| formula | symmetry | case | functional | average volume per atom [Å^3/atom] |
|---|---|---|---|---|
| LiScAs2O7 | C2 | - | SevenNet-0 (machine-learned potential) | 13.0 |
| NiCuZn2 | Pmmm | -2.4% biaxial strain in the (010) plane | PET-OMat-S (machine-learned potential) | 12.3 |